DFT results

PtCo3Fe4 (space group Cmmm), +2% uniaxial strain along [010] | GGA-PBE | d_max from Co to its first coordination shell 2.496 Å | avg. transverse strain εT -0.935 %
NiCoSi2 (space group Pmn2_1) | LDA | d_max from Co to its first coordination shell 2.691 Å
CoNi2Si6 (space group Immm), +1% uniaxial strain along [010] | r²SCAN | d_max from Co to its first coordination shell 2.305 Å | avg. transverse strain εT -0.382 %
Co3NiSi8 (space group Cmmm) | GGA-PBE | d_max from Co to its first coordination shell 2.328 Å
Co3NiSi4 (space group P21), +3% biaxial strain in the (100) plane | GGA-PBE | d_max from Co to its first coordination shell 2.844 Å | out-of-plane strain ε⊥ for the (100) orientation -2.295 %
Ni5CoIr2Si8 (space group Pm), at 3 GPa | GGA-PBE | d_max from Co to its first coordination shell 2.835 Å | change in cell volume -1.596 %
PdCo3 (space group C2/m), -1.5% biaxial strain in the (001) plane | GGA-PBEsol | d_max from Co to its first coordination shell 2.643 Å
Ni2CoFe (space group Pmm2), +2.4% biaxial strain in the (010) plane | GGA-PBEsol | d_max from Co to its first coordination shell 2.528 Å | out-of-plane strain ε⊥ for the (010) orientation -2.728 %